TASK run on (110)-oriented La2PtN2 surface in I4/mmm, No. 139, 10.5 Å thick film finished: electron affinity (EA) = 1.9 eV
rev-vdW-DF2 run on Tl4ZrSe4 in C2/m, No. 12, isolated sheet, 1L finished: electron affinity (EA) = 3.5 eV
r²SCAN run on WMoTe4 in Cmm2, No. 35, isolated sheet, 3-layer finished: electron affinity (EA) = 3.8 eV
HSE run on CaCuBi in P63mc, (10-10) surface, 11.9 Å film (remark: doubtful) finished: electron affinity (EA) = 3.8 eV
GGA-PBEsol run on (10-11)-oriented CaAg2S2 surface in P-3m1, No. 164, 9.5 Å thick film finished: electron affinity (EA) = 3.6 eV
r2SCAN+SOC run on (110)-oriented HgZnSeTe surface in Pmn2_1, No. 31, 7.7 Å thick film finished: electron affinity (EA) = 4.1 eV
r²SCAN run on PbSn2Te3 in Immm, (100) surface, 11.2 Å film finished: electron affinity (EA) = 4.3 eV
HLE17 run on Ag2B2SSe3 in C2, (100) surface, 13.5 Å film finished: electron affinity (EA) = 4.7 eV
HISS run on Pb3CdSnTe5 in Cm, (010) surface, 4.5 Å film finished: electron affinity (EA) = 3.6 eV
r²SCAN run on (110)-oriented SrAg2GeS4 surface in Pmn2_1, No. 31, 10.6 Å thick film finished: electron affinity (EA) = 3.2 eV
HISS run on (100)-oriented CaTiN2 surface in Pmmn, No. 59, 7.2 Å thick film finished: electron affinity (EA) = 1.4 eV
r²SCAN run on (10-10)-oriented Zn6Se5Te surface in P31m, No. 157, 12.1 Å thick film finished: electron affinity (EA) = 3.5 eV
SOGGA run on ZnInGeAs3 in Cm, (010) surface, 8.2 Å film finished: electron affinity (EA) = 4.4 eV
GGA-PBEsol run on (010)-oriented LuHOSe surface in P2_1/m, No. 11, 5.8 Å thick film finished: electron affinity (EA) = 2.6 eV
HISS run on (100)-oriented Cs2NiBr5 surface in I4mm, No. 107, 11.3 Å thick film finished: electron affinity (EA) = 6.1 eV
r²SCAN run on (100)-oriented Ca4BiTe2I surface in I4/mmm, No. 139, 12.7 Å thick film finished: electron affinity (EA) = 2.7 eV
r2SCAN+rVV10 run on (010)-oriented double perovskite Sc2MnNiO6 surface, 10.7 Å thick film (remark: not the ground state) finished: electron affinity (EA) = 4.5 eV
LAK run on (110)-oriented GaAl2As3 surface in Cmc2_1, No. 36, 12.0 Å thick film finished: electron affinity (EA) = 3.6 eV
r²SCAN run on (010)-oriented NaC surface in Immm, No. 71, 13.5 Å thick film finished: electron affinity (EA) = 2.0 eV
LDA run on (11-20)-oriented LaCuS2 surface in P3m1, No. 156, 10.1 Å thick film finished: electron affinity (EA) = 2.8 eV
OFR2 run on (100)-oriented Ga3N2P surface in C2, No. 5, 10.1 Å thick film finished: electron affinity (EA) = 4.3 eV
LDA run on (0001)-oriented CdO surface in P6_3/mmc, No. 194, 7.1 Å thick film finished: electron affinity (EA) = 5.3 eV
r²SCAN run on Ga3NPAs in Imm2, (100) surface, 3.7 Å film finished: electron affinity (EA) = 4.1 eV
GGA-PBEsol run on OsRuP4 in P2/m, (110) surface, 5.0 Å film finished: electron affinity (EA) = 4.6 eV